At the r2SCAN level, tetragonal YPd$_2$Pt (space group P4/mmm) shows a formation energy of -0.95 eV/atom.